Relaxed structures from a DFT study of one HF molecule in borosilicate glass with four B to 15 Si (modelled as Si30B8O72)

They can include metastable forms, forms that only their symmetry keeps from distorting, and reference structures, such as a clean host or a free molecule. Many lattices were held, and may come from another functional. Learned potentials proposed many of the starting structures, and made any amorphous part.

A cell of the film with one added HF (8 B, 1 F, 1 H, 72 O and 30 Si atoms), relaxed in r2SCAN+rVV10:
112
Lattice="11.9836 0.0909 0.2505 0.0905 11.5842 0.0179 0.25 0.0179 11.8101" pbc="T T T"
O 1.382 0.305 0.14
Si 0.583 1.711 0.146
Si 3.245 8.197 0.218
O 9.01 2.772 0.491
O 6.933 8.176 0.605
O 2.317 9.468 0.58
O 11.008 1.52 0.676
O 11.653 10.093 0.848
O 9.218 11.095 1.133
B 10.059 2.324 1.237
O 1.224 2.711 1.224
Si 8.431 8.098 1.159
B 10.108 6.019 1.28
O 8.869 6.589 1.507
O 3.29 7.191 1.492
O 10.859 5.606 2.319
O 10.217 2.699 2.522
O 8.505 8.981 2.525
O 3.469 2.846 2.552
Si 8.822 10.57 2.632
Si 1.856 2.954 2.671
F 0.559 8.745 2.877
O 5.808 3.857 3.083
Si 3.481 7.378 3.083
H 1.438 9.022 3.084
O 1.467 4.456 3.155
O 7.538 11.355 3.156
O 5.397 1.231 3.368
O 3.135 8.937 3.441
Si 4.765 2.689 3.492
O 4.996 7.063 3.562
O 10.035 10.839 3.631
O 1.31 1.865 3.725
B 6.996 4.241 3.654
B 10.694 5.703 3.678
O 8.007 3.339 3.767
Si 9.613 3.208 3.92
O 2.438 6.478 3.903
B 2.08 5.188 4.132
O 7.105 5.512 4.148
O 5.304 10.296 4.109
Si 6.265 11.603 4.084
O 10.985 6.858 4.32
O 10.274 4.609 4.382
O 2.947 11.405 4.352
Si 3.758 10.018 4.479
O 0.368 11.137 4.462
Si 1.471 0.589 4.68
Si 5.869 6.386 4.754
O 10.013 2.071 4.97
O 4.368 2.902 5.05
Si 10.856 10.72 5.001
O 2.401 4.607 5.332
O 10.907 9.219 5.537
O 6.603 0.336 5.608
O 4.904 5.432 5.628
O 6.493 7.509 5.718
Si 10.664 7.644 5.688
Si 3.879 4.208 5.868
O 3.627 9.384 5.962
B 9.745 1.375 6.104
O 9.11 7.407 6.076
O 1.477 1.065 6.217
O 10.159 11.632 6.169
O 7.762 9.678 6.418
Si 7.737 8.069 6.583
O 11.648 7.115 6.858
Si 6.887 10.943 6.922
O 9.174 2.011 7.162
O 3.836 3.804 7.404
Si 3.966 9.873 7.477
O 5.471 10.443 7.513
Si 1.647 0.534 7.729
O 2.933 11.045 7.866
O 7.554 0.156 8.085
O 7.553 7.761 8.154
O 0.333 11.43 8.208
Si 8.155 1.628 8.353
O 6.941 2.716 8.354
O 1.582 7.286 8.41
Si 11.985 7.452 8.398
O 3.833 8.641 8.502
O 2.058 1.823 8.591
O 11.491 8.969 8.725
O 6.901 5.319 8.774
O 3.821 6.025 8.775
Si 3.727 4.425 8.883
Si 3.024 7.383 9.113
O 11.248 6.343 9.305
Si 6.531 3.875 9.411
Si 7.396 6.736 9.376
Si 11.899 10.337 9.479
B 1.749 2.731 9.551
O 2.347 3.958 9.579
O 8.901 1.743 9.795
O 4.959 3.84 9.753
O 9.901 4.162 10.083
O 8.783 6.55 10.187
O 1.226 9.985 10.172
Si 10.183 5.743 10.339
O 6.277 7.334 10.381
O 0.849 2.422 10.512
O 10.664 10.776 10.454
O 2.901 7.481 10.723
Si 8.908 3.058 10.753
O 7.391 3.655 10.767
B 6.176 8.078 11.518
O 10.812 5.856 11.823
O 5.005 8.729 11.783
Si 1.369 10.34 11.76
O 9.737 8.763 11.907
Si 10.437 10.233 11.971

A cell of the film with one added HF (8 B, 1 F, 1 H, 72 O and 30 Si atoms), relaxed in r2SCAN+rVV10:
112
Lattice="11.9836 0.0909 0.2505 0.0905 11.5842 0.0179 0.25 0.0179 11.8101" pbc="T T T"
Si 0.53 1.675 0.116
Si 3.248 8.148 0.202
O 8.969 2.731 0.516
O 2.367 9.475 0.45
O 10.963 1.472 0.683
O 6.961 8.096 0.657
O 11.683 10.008 0.835
B 10.035 2.298 1.249
B 10.177 5.98 1.242
Si 8.471 8.014 1.181
O 9.236 11.006 1.159
O 1.222 2.501 1.3
O 8.915 6.495 1.484
O 3.175 7.234 1.54
O 10.97 5.651 2.283
F 1.521 10.967 2.353
O 10.222 2.714 2.522
O 3.486 2.666 2.553
O 8.603 8.88 2.556
H 1.982 10.172 2.597
Si 1.882 2.843 2.708
Si 8.884 10.48 2.669
O 5.775 3.826 3.034
O 1.566 4.401 3.08
Si 3.336 7.441 3.13
O 7.583 11.201 3.243
O 5.51 1.187 3.365
Si 4.799 2.611 3.477
O 3.02 9.018 3.483
B 6.954 4.284 3.567
B 10.734 5.755 3.634
O 4.843 7.116 3.635
O 10.133 10.804 3.62
O 8 3.428 3.709
O 1.312 1.886 3.871
Si 9.598 3.266 3.898
O 2.28 6.507 3.905
O 7.02 5.582 3.999
B 2.084 5.165 4.085
O 5.265 10.266 4.14
Si 6.288 11.528 4.118
O 10.282 4.671 4.331
O 10.998 6.929 4.268
Si 3.728 10.015 4.572
O 2.966 11.432 4.585
Si 5.81 6.399 4.725
O 0.352 11.166 4.731
Si 1.473 0.622 4.843
O 9.939 2.145 4.989
O 4.402 2.843 5.032
Si 10.824 10.743 5.073
O 2.447 4.589 5.275
O 6.594 0.278 5.645
O 4.941 5.373 5.615
O 10.862 9.225 5.575
O 6.478 7.486 5.701
Si 10.648 7.64 5.679
Si 3.903 4.154 5.834
O 3.632 9.308 6.023
B 9.637 1.42 6.099
O 9.099 7.36 6.056
O 10.002 11.663 6.142
O 1.492 1.164 6.365
O 7.757 9.625 6.451
Si 7.724 8.014 6.58
O 11.65 7.075 6.816
Si 6.882 10.888 6.959
O 9.078 2.037 7.173
O 3.831 3.746 7.372
Si 3.955 9.841 7.53
O 5.468 10.394 7.557
Si 1.639 0.517 7.834
O 2.935 11.03 7.9
O 7.55 0.103 8.117
O 7.542 7.678 8.144
O 0.32 11.356 8.219
Si 8.099 1.594 8.38
O 6.854 2.643 8.406
O 1.548 7.267 8.425
Si 11.957 7.393 8.37
O 3.806 8.627 8.57
O 3.801 6.005 8.69
O 11.403 8.895 8.683
O 2.011 1.731 8.814
Si 3.692 4.407 8.832
O 6.893 5.254 8.801
Si 3 7.339 9.115
O 11.23 6.249 9.243
Si 6.473 3.827 9.445
Si 7.402 6.672 9.384
O 2.281 3.995 9.49
Si 11.858 10.241 9.455
B 1.682 2.776 9.62
O 8.858 1.704 9.816
O 4.894 3.837 9.758
O 9.856 4.105 10.1
O 1.176 9.795 10.121
O 8.799 6.504 10.181
Si 10.188 5.679 10.317
O 6.31 7.279 10.409
O 10.654 10.707 10.461
O 0.775 2.627 10.615
O 2.929 7.366 10.733
Si 8.858 3.014 10.78
O 7.336 3.603 10.801
O 1.537 0.305 11.614
B 6.208 7.997 11.561
Si 1.362 10.296 11.668
O 10.863 5.807 11.783
O 5.031 8.627 11.834
O 9.758 8.684 11.913
Si 10.452 10.157 11.979

A cell of the film with one added HF (8 B, 1 F, 1 H, 72 O and 30 Si atoms), relaxed in r2SCAN+rVV10:
112
Lattice="11.3768 0.2237 0.1267 0.2234 11.6565 -0.1698 0.1243 -0.1699 11.7415" pbc="T T T"
O 10.576 2.829 0.184
F 1.856 1.615 0.408
Si 9.326 6.728 0.436
O 10.208 5.388 0.511
Si 6.509 5.701 0.47
O 5.58 2.445 0.641
Si 11.304 4.204 0.64
O 3.485 4.113 0.814
O 10.671 10.876 0.837
O 7.838 6.431 0.998
Si 6.41 1.158 1.185
H 2.225 1.346 1.253
O 9.975 7.866 1.384
Si 4.829 3.603 1.517
O 7.875 1.602 1.686
O 5.846 4.847 1.681
O 0.431 3.798 2.051
O 5.584 0.534 2.45
Si 10.914 11.083 2.414
O 2.912 0.742 2.537
O 1.058 11.348 2.51
B 2.364 11.334 2.834
O 4.432 2.871 2.91
Si 9.78 8.378 2.901
Si 8.671 1.778 3.084
O 9.557 3.126 3.082
O 10.727 9.656 3.145
O 9.643 0.488 3.227
Si 4.349 1.266 3.169
O 8.238 8.843 3.151
Si 11.042 3.589 3.532
O 3.02 10.399 3.581
O 10.151 7.191 3.923
O 0.386 2.145 4.191
O 6.807 6.911 4.241
O 7.608 1.964 4.309
O 6.838 4.255 4.445
Si 7.357 8.429 4.436
O 10.979 4.816 4.565
O 6.144 9.463 4.681
O 4.322 1.038 4.76
B 2.731 9.954 4.85
B 7.059 3.021 4.999
Si 10.174 6.103 5.109
Si 7.118 5.661 5.227
O 1.448 9.73 5.222
B 3.325 1.636 5.486
Si 0.605 1.484 5.65
O 8.702 5.621 5.576
O 2.153 0.957 5.671
O 3.723 9.727 5.743
O 8.323 8.392 5.75
O 3.446 2.935 5.897
O 11.098 0.375 6.037
Si 5.291 9.669 6.053
O 6.709 2.87 6.314
Si 0.416 10.34 6.292
O 10.958 6.687 6.391
O 10.578 9.532 6.504
O 6.241 5.871 6.578
O 0.323 2.583 6.791
O 5.768 11.019 6.811
Si 9.073 9.184 6.933
O 5.602 8.408 7.031
O 3.686 6.658 7.067
O 8.352 10.603 7.124
B 3.821 3.171 7.189
O 9.098 2.833 7.34
B 3.004 5.531 7.42
Si 5.273 6.869 7.418
O 1.663 5.51 7.563
Si 7.523 2.614 7.674
O 3.741 4.41 7.704
Si 11.502 6.154 7.821
O 1.062 10.516 7.757
Si 7.049 11.261 7.779
O 4.248 2.098 7.929
Si 10.541 3.242 7.957
O 7.177 1.142 8.204
O 10.641 4.833 8.227
O 9.012 8.316 8.299
O 7.074 3.65 8.841
O 11.318 7.309 8.946
O 2.288 0.753 9.008
O 5.444 6.64 9.012
Si 1.933 10.921 9.045
O 3.182 9.922 9.227
O 6.749 10.555 9.2
Si 3.627 1.59 9.341
O 10.752 2.445 9.338
Si 10.011 8.072 9.556
O 4.728 0.695 10.089
B 7.503 3.637 10.14
O 3.248 2.879 10.184
B 3.89 9.27 10.193
O 10.348 9.489 10.25
O 3.48 5.437 10.41
Si 4.553 6.637 10.375
O 3.635 7.961 10.414
O 1.023 10.838 10.377
Si 5.837 11.097 10.41
O 8.422 2.714 10.565
O 9.747 0.459 10.731
Si 9.896 2.065 10.659
O 9.338 7.102 10.659
O 4.876 9.895 10.912
O 6.991 4.55 10.989
Si 10.873 10.832 10.976
Si 2.891 4.113 11.12
O 1.299 4.241 11.328
O 5.551 6.592 11.648
O 6.831 11.543 11.599

A cell of the film with one added HF (8 B, 1 F, 1 H, 72 O and 30 Si atoms), relaxed in r2SCAN+rVV10:
112
Lattice="11.3768 0.2237 0.1267 0.2234 11.6565 -0.1698 0.1243 -0.1699 11.7415" pbc="T T T"
O 10.689 2.825 0.173
Si 9.312 6.738 0.431
O 10.177 5.38 0.475
Si 6.51 5.693 0.484
O 5.588 2.432 0.649
Si 11.312 4.249 0.656
O 3.491 4.082 0.841
O 10.634 10.871 0.839
O 7.833 6.434 1.01
Si 6.41 1.131 1.178
O 9.982 7.854 1.385
Si 4.842 3.582 1.544
O 7.878 1.569 1.681
O 5.854 4.831 1.69
O 0.42 3.842 2.07
O 5.586 0.499 2.435
Si 10.906 11.073 2.417
O 2.911 0.747 2.504
O 1.036 11.374 2.475
B 2.354 11.362 2.781
O 4.466 2.843 2.939
Si 9.783 8.369 2.902
Si 4.334 1.224 3.139
Si 8.667 1.755 3.083
O 9.577 3.086 3.059
O 8.243 8.849 3.144
O 10.743 9.639 3.141
O 9.622 0.455 3.251
Si 11.04 3.586 3.543
O 2.98 10.399 3.539
O 10.13 7.173 3.922
O 0.413 2.154 4.199
O 6.792 6.924 4.224
O 7.604 1.979 4.303
O 6.808 4.263 4.442
Si 7.348 8.438 4.423
O 10.918 4.788 4.595
O 4.335 0.982 4.738
F 2.989 5.125 4.707
O 6.146 9.484 4.666
B 2.714 9.964 4.811
H 3.256 4.245 4.948
B 7.059 3.034 4.995
Si 10.137 6.096 5.119
Si 7.078 5.676 5.22
O 1.438 9.74 5.215
B 3.369 1.585 5.479
O 8.659 5.633 5.589
O 2.179 0.964 5.696
Si 0.63 1.493 5.659
O 8.303 8.395 5.745
O 3.716 9.749 5.702
O 3.543 2.897 5.888
Si 5.278 9.692 6.028
O 11.118 0.394 6.065
O 6.738 2.889 6.321
Si 0.407 10.337 6.288
O 10.917 6.693 6.397
O 10.553 9.546 6.471
O 6.185 5.891 6.559
O 0.362 2.605 6.793
O 5.748 11.046 6.792
Si 9.054 9.199 6.917
O 5.591 8.44 7.02
O 3.656 6.723 7.136
O 8.332 10.621 7.101
B 3.829 3.188 7.205
O 9.133 2.798 7.341
B 2.974 5.577 7.396
Si 5.256 6.906 7.422
O 3.714 4.443 7.649
O 1.638 5.532 7.565
Si 7.555 2.615 7.676
Si 11.477 6.166 7.82
O 1.024 10.463 7.774
Si 7.031 11.274 7.762
O 4.223 2.15 7.997
Si 10.568 3.242 7.955
O 7.162 1.154 8.209
O 10.631 4.833 8.23
O 8.995 8.346 8.294
O 7.134 3.657 8.847
O 11.289 7.316 8.949
O 2.287 0.698 8.961
O 5.476 6.663 9.011
Si 1.909 10.88 9.045
O 6.731 10.555 9.176
O 10.802 2.444 9.333
O 3.139 9.865 9.253
Si 3.587 1.562 9.367
Si 9.99 8.094 9.552
O 4.69 0.661 10.103
B 7.55 3.663 10.15
B 3.873 9.213 10.198
O 10.346 9.512 10.237
O 3.107 2.76 10.3
O 3.57 5.344 10.376
Si 4.579 6.607 10.368
O 3.618 7.902 10.423
O 1.018 10.874 10.398
Si 5.821 11.067 10.4
O 8.5 2.783 10.596
O 9.754 0.488 10.742
Si 9.953 2.088 10.664
O 9.311 7.134 10.662
O 4.88 9.842 10.885
O 6.991 4.556 10.99
Si 10.86 10.846 10.984
Si 2.903 4.099 11.15
O 1.324 4.319 11.38
O 6.82 11.524 11.581
O 5.553 6.583 11.658

A cell of the film with one added HF (8 B, 1 F, 1 H, 72 O and 30 Si atoms), relaxed in r2SCAN+rVV10:
112
Lattice="11.3768 0.2237 0.1267 0.2234 11.6565 -0.1698 0.1243 -0.1699 11.7415" pbc="T T T"
O 10.66 2.816 0.165
Si 9.31 6.742 0.438
O 10.158 5.373 0.496
Si 6.506 5.706 0.46
O 5.581 2.433 0.646
Si 11.29 4.234 0.651
O 3.476 4.081 0.846
O 10.668 10.876 0.829
O 7.818 6.463 0.993
Si 6.396 1.134 1.197
O 9.982 7.855 1.394
Si 4.839 3.59 1.537
O 7.87 1.58 1.678
O 5.844 4.848 1.664
O 0.417 3.817 2.055
Si 10.928 11.089 2.408
O 5.585 0.527 2.472
O 2.918 0.778 2.537
O 1.058 11.381 2.479
B 2.375 11.376 2.796
O 4.48 2.876 2.942
Si 9.793 8.388 2.907
Si 8.667 1.765 3.075
O 9.553 3.116 3.055
O 10.748 9.659 3.135
O 9.64 0.478 3.225
Si 4.337 1.265 3.175
O 8.253 8.863 3.157
Si 11.028 3.585 3.531
O 3.004 10.406 3.539
O 10.149 7.201 3.935
O 0.369 2.143 4.19
O 6.818 6.923 4.222
O 7.615 1.966 4.308
O 6.847 4.258 4.436
Si 7.352 8.445 4.428
F 3.044 7.393 4.52
O 10.955 4.808 4.567
O 6.14 9.481 4.663
O 4.342 1.049 4.775
B 2.728 9.961 4.805
B 7.069 3.024 4.994
Si 10.17 6.106 5.11
Si 7.12 5.67 5.205
O 1.448 9.741 5.206
H 3.173 7.178 5.437
B 3.347 1.627 5.508
Si 0.614 1.487 5.644
O 8.696 5.636 5.583
O 2.16 0.969 5.659
O 3.718 9.833 5.735
O 8.29 8.409 5.763
O 3.486 2.904 5.982
Si 5.28 9.711 6.026
O 11.106 0.386 6.058
O 6.73 2.881 6.315
Si 0.415 10.334 6.274
O 10.956 6.68 6.396
O 10.57 9.528 6.459
O 6.229 5.882 6.55
O 0.347 2.599 6.781
O 5.793 11.033 6.81
Si 9.074 9.196 6.926
O 3.668 6.642 6.966
O 5.55 8.424 6.995
O 8.376 10.623 7.147
O 9.123 2.813 7.333
B 3.855 3.176 7.26
B 2.99 5.519 7.404
Si 5.262 6.882 7.374
O 1.66 5.517 7.563
Si 7.546 2.617 7.673
O 3.748 4.435 7.734
Si 11.491 6.149 7.825
O 1.03 10.463 7.763
Si 7.064 11.272 7.79
Si 10.562 3.232 7.949
O 4.304 2.16 8.059
O 7.18 1.157 8.222
O 10.645 4.823 8.237
O 9.027 8.327 8.295
O 7.124 3.668 8.836
O 2.316 0.7 8.925
O 5.386 6.637 8.964
O 11.322 7.302 8.952
Si 1.922 10.892 9.024
O 3.145 9.87 9.245
O 6.752 10.559 9.204
O 10.791 2.428 9.324
Si 3.609 1.551 9.386
Si 10.023 8.085 9.554
O 4.679 0.633 10.146
B 7.547 3.661 10.137
B 3.865 9.203 10.19
O 10.386 9.502 10.233
O 3.095 2.737 10.32
O 3.53 5.336 10.385
Si 4.538 6.596 10.354
O 3.583 7.894 10.407
O 1.03 10.904 10.377
Si 5.824 11.044 10.426
O 8.482 2.76 10.573
O 9.746 0.471 10.732
Si 9.935 2.071 10.652
O 9.34 7.13 10.664
O 4.887 9.802 10.878
O 7.013 4.563 10.981
Si 10.88 10.848 10.974
Si 2.881 4.082 11.158
O 1.298 4.302 11.37
O 5.548 6.584 11.611
O 6.802 11.5 11.623

A cell of the film with one added HF (8 B, 1 F, 1 H, 72 O and 30 Si atoms), relaxed in r2SCAN+rVV10:
112
Lattice="11.3768 0.2237 0.1267 0.2234 11.6565 -0.1698 0.1243 -0.1699 11.7415" pbc="T T T"
O 6.607 11.587 -0.032
O 10.701 2.847 0.147
O 10.186 5.407 0.431
Si 6.526 5.69 0.521
Si 9.305 6.753 0.497
Si 11.316 4.273 0.629
O 5.594 2.391 0.705
O 3.487 4.032 0.865
O 10.68 10.843 0.867
O 7.844 6.405 1.094
Si 6.389 1.081 1.26
O 10.002 7.815 1.491
Si 4.846 3.558 1.574
O 7.875 1.517 1.706
O 5.837 4.826 1.702
O 0.402 3.882 2.05
Si 10.95 11.08 2.442
O 1.086 11.363 2.488
O 5.596 0.513 2.562
O 2.933 0.788 2.564
B 2.396 11.381 2.818
O 4.489 2.872 2.993
O 9.551 3.117 3.025
Si 9.812 8.384 2.991
Si 8.684 1.754 3.09
O 9.674 0.483 3.248
Si 4.341 1.264 3.236
O 8.27 8.864 3.223
O 10.77 9.66 3.185
Si 11.014 3.616 3.515
O 3.038 10.423 3.575
O 10.176 7.238 4.058
O 0.375 2.175 4.156
O 7.648 1.96 4.336
O 6.839 6.906 4.262
O 6.891 4.251 4.476
Si 7.359 8.431 4.482
O 10.925 4.816 4.574
O 6.127 9.447 4.709
O 4.309 1.049 4.835
B 2.724 10.02 4.848
B 7.093 3.011 5.027
Si 10.186 6.103 5.2
O 1.432 9.869 5.213
Si 7.137 5.661 5.258
B 3.29 1.634 5.532
Si 0.564 1.504 5.612
O 2.107 0.965 5.661
O 8.705 5.646 5.667
O 8.276 8.401 5.827
O 3.703 9.757 5.763
O 11.017 0.423 5.986
O 3.407 2.919 5.989
Si 5.269 9.667 6.075
O 6.721 2.853 6.338
Si 0.361 10.404 6.276
O 10.996 6.622 6.492
O 10.551 9.559 6.463
O 6.215 5.864 6.58
O 0.302 2.604 6.759
O 5.765 11 6.856
Si 9.075 9.201 6.971
O 5.557 8.403 7.063
O 3.683 6.647 7.215
O 8.358 10.617 7.2
B 3.845 3.167 7.251
F 1.566 8.173 7.309
O 9.092 2.798 7.38
B 3.01 5.506 7.544
Si 5.289 6.856 7.46
Si 7.516 2.599 7.712
O 1.677 5.428 7.739
O 3.79 4.403 7.767
O 0.906 10.71 7.771
Si 7.037 11.253 7.835
Si 11.514 6.106 7.938
H 2.269 8.443 7.878
O 4.311 2.123 8.009
Si 10.546 3.2 7.971
O 7.146 1.139 8.261
O 10.638 4.776 8.307
O 9.051 8.331 8.335
O 7.084 3.647 8.878
O 2.413 0.66 9.007
O 5.551 6.622 9.044
Si 1.858 10.937 9.033
O 11.257 7.19 9.115
O 2.942 9.713 9.134
O 10.801 2.343 9.314
O 6.729 10.539 9.256
Si 3.672 1.582 9.388
Si 10 8.079 9.625
B 3.773 9.194 10.109
O 4.797 0.749 10.161
B 7.544 3.663 10.166
O 3.123 2.778 10.283
O 10.418 9.51 10.252
O 3.626 5.34 10.432
Si 4.639 6.595 10.389
O 3.651 7.873 10.354
O 1.023 10.95 10.418
Si 5.789 11.069 10.449
O 8.512 2.788 10.582
Si 9.952 2.07 10.666
O 9.728 0.476 10.81
O 9.236 7.227 10.768
O 4.69 9.933 10.799
O 7.011 4.56 11.024
Si 10.877 10.854 11.017
Si 2.924 4.093 11.168
O 1.345 4.336 11.374
O 5.595 6.613 11.691

A cell of the film with one added HF (8 B, 1 F, 1 H, 72 O and 30 Si atoms), relaxed in r2SCAN+rVV10:
112
Lattice="11.3768 0.2237 0.1267 0.2234 11.6565 -0.1698 0.1243 -0.1699 11.7415" pbc="T T T"
O 10.666 2.829 0.135
Si 6.523 5.708 0.433
Si 9.351 6.755 0.392
O 10.203 5.391 0.474
O 5.59 2.426 0.613
Si 11.317 4.238 0.621
O 3.514 4.109 0.815
O 10.631 10.893 0.8
O 7.852 6.448 0.927
Si 6.397 1.124 1.167
O 9.966 7.882 1.36
Si 4.868 3.593 1.506
O 7.87 1.566 1.65
O 5.886 4.84 1.644
O 0.44 3.807 2.027
O 5.571 0.523 2.436
Si 10.917 11.095 2.374
O 1.049 11.397 2.428
O 2.906 0.812 2.499
B 2.36 11.411 2.755
O 4.497 2.885 2.911
Si 9.792 8.397 2.873
Si 8.667 1.768 3.044
O 9.559 3.114 3.009
Si 4.333 1.276 3.141
O 8.253 8.873 3.132
O 10.752 9.667 3.108
O 9.636 0.481 3.212
Si 11.032 3.583 3.494
O 2.998 10.45 3.511
O 10.15 7.204 3.893
O 0.368 2.146 4.167
O 6.806 6.935 4.206
O 7.608 1.989 4.268
O 6.834 4.279 4.426
Si 7.363 8.451 4.406
O 10.946 4.81 4.523
O 6.158 9.495 4.648
O 4.333 1.053 4.74
B 2.732 10.017 4.782
B 7.062 3.039 4.964
Si 10.169 6.11 5.071
Si 7.114 5.688 5.199
O 1.458 9.77 5.182
B 3.343 1.636 5.477
O 2.158 0.974 5.639
Si 0.613 1.5 5.626
O 8.696 5.646 5.555
O 8.31 8.398 5.731
O 3.733 9.803 5.677
O 3.482 2.915 5.942
O 11.104 0.4 6.045
Si 5.292 9.716 6.007
O 6.725 2.876 6.283
O 10.976 6.683 6.342
Si 0.417 10.348 6.255
O 10.582 9.534 6.429
O 6.232 5.909 6.548
O 0.352 2.616 6.758
O 5.787 11.05 6.789
Si 9.086 9.193 6.894
O 3.674 6.679 7.037
O 5.572 8.448 6.99
O 8.376 10.62 7.083
B 3.858 3.186 7.221
O 9.127 2.839 7.286
B 3.009 5.542 7.391
Si 5.261 6.909 7.377
O 1.67 5.496 7.528
Si 7.555 2.622 7.633
O 3.767 4.44 7.699
O 1.035 10.475 7.742
Si 7.08 11.277 7.747
Si 11.512 6.165 7.776
Si 10.561 3.26 7.917
O 4.304 2.155 8.01
O 7.208 1.158 8.185
O 10.645 4.851 8.199
O 9.041 8.328 8.261
O 7.126 3.665 8.798
O 2.327 0.702 8.914
O 11.351 7.339 8.879
O 5.431 6.7 8.979
Si 1.905 10.908 9.016
O 6.793 10.561 9.166
Si 3.632 1.549 9.347
O 10.774 2.453 9.292
O 3.106 9.857 9.259
Si 10.057 8.102 9.514
O 4.699 0.612 10.092
B 7.532 3.675 10.102
B 3.866 9.207 10.17
O 10.359 9.544 10.171
O 3.156 2.739 10.297
Si 4.569 6.598 10.348
O 3.544 5.352 10.353
O 3.563 7.888 10.429
O 1.008 10.941 10.36
Si 5.853 11.035 10.378
Si 9.928 2.096 10.626
O 8.48 2.805 10.568
O 9.385 7.131 10.616
O 9.727 0.497 10.706
O 4.925 9.773 10.81
O 6.953 4.575 10.923
Si 10.856 10.866 10.946
H 1.975 7.66 10.959
Si 2.912 4.082 11.127
O 1.33 4.278 11.335
F 1.127 7.669 11.39
O 5.545 6.597 11.629
O 6.802 11.486 11.597

A cell of the film with one added HF (8 B, 1 F, 1 H, 72 O and 30 Si atoms), relaxed in r2SCAN+rVV10:
112
Lattice="11.7856 0.0793 0.0335 0.0795 11.3864 0.1625 0.0335 0.163 11.7142" pbc="T T T"
Si 0.351 0.483 0.052
Si 5.625 4.144 0.237
O 5.373 9.308 0.154
O 5.975 0.414 0.523
O 9.157 3.117 0.609
F 11.395 4.919 0.673
O 7.634 7.181 0.829
H 0.359 5.232 1.096
Si 8.572 8.463 1.176
Si 6.12 10.269 1.199
O 7.657 9.791 1.273
O 0.659 0.718 1.62
B 9.679 3.337 1.847
O 5.791 3.772 1.806
O 1.472 5.761 2.148
O 10.594 2.466 2.341
O 11.737 7.623 2.4
O 1.363 3.161 2.51
Si 0.296 1.93 2.619
O 9.269 4.402 2.6
O 9.229 8.299 2.64
O 5.361 10.133 2.622
B 1.149 6.996 2.707
O 3.646 4.477 3.018
Si 2.05 4.515 3.058
Si 5.122 3.857 3.265
Si 10.466 7.649 3.41
O 1.979 7.568 3.598
B 9.96 4.829 3.71
O 10.133 6.158 3.896
O 4.98 2.407 3.98
O 0.362 1.267 4.088
Si 5.218 9.557 4.111
O 2.961 0.778 4.181
O 5.988 4.776 4.269
O 6.174 8.263 4.31
O 1.359 10.111 4.299
Si 1.485 0.25 4.627
O 10.507 3.947 4.605
O 1.59 4.862 4.567
O 3.737 9.116 4.554
Si 2.172 8.758 4.68
O 10.887 8.467 4.753
Si 3.911 1.795 5.027
O 5.676 10.688 5.183
O 8.471 8.941 5.361
Si 7.18 8.004 5.549
O 7.519 6.425 5.592
O 3.032 2.975 5.682
Si 6.622 5.076 5.726
Si 1.998 4.172 5.981
Si 9.939 8.819 6.02
O 1.763 8.217 6.147
O 1.433 0.36 6.216
O 7.671 3.931 6.151
Si 10.842 4.059 6.194
O 4.574 0.992 6.274
B 5.011 11.066 6.324
O 0.589 3.592 6.553
O 10.67 5.611 6.601
O 5.424 5.272 6.805
O 10.427 10.15 6.777
O 2.766 5.245 6.91
O 9.769 3.121 6.974
O 6.575 8.4 6.989
B 8.401 3.229 7.075
O 9.843 7.708 7.185
O 4.644 10.168 7.291
B 9.852 6.365 7.371
O 4.145 7.519 7.388
Si 4.113 5.888 7.539
B 1.516 8.427 7.481
Si 5.203 8.706 7.746
Si 1.283 11.28 7.878
O 1.391 9.674 8.007
O 7.749 2.584 8.081
O 8.785 0.171 8.153
O 11.502 0.4 8.261
O 1.35 7.371 8.337
Si 10.29 10.804 8.262
O 9.09 5.803 8.374
O 2.361 0.558 8.598
Si 8.055 1.312 9.035
O 4.151 5.573 9.123
O 5.497 8.758 9.326
O 10.368 9.713 9.45
O 6.649 0.82 9.653
O 11.24 6.249 9.674
Si 9.819 5.514 9.805
Si 0.807 6.997 9.83
Si 2.954 0.181 10.048
O 10.094 3.941 9.961
O 8.988 1.619 10.307
O 3.383 9.985 10.296
O 4.209 1.111 10.371
O 1.93 6.048 10.534
Si 3.555 5.985 10.576
Si 4.559 8.929 10.636
O 0.441 8.303 10.736
Si 5.712 1.379 10.856
Si 10.965 9.403 10.928
Si 9.936 2.72 10.989
O 8.936 6.116 10.992
O 3.988 7.479 11.018
O 1.828 0.532 11.116
O 5.92 2.958 11.097
O 11.361 2.021 11.27
O 6.746 5.411 11.532
O 4.167 4.909 11.629
B 7.788 6.271 11.7
O 11.431 10.753 11.681
O 9.767 8.77 11.791
